First-principles data

Calculations on CdIn4P4Se [R3m] with G₀W₀@r2SCAN, before the exciton yield a computed G0W0 band gap without excitonic effects of 1.30 eV.

With r2SCAN+rVV10, we obtain for the (321) surface of CaIn [Pm-3m] (remark: perhaps lowered by a distortion) a surface energy per unit area of 0.9 J m⁻².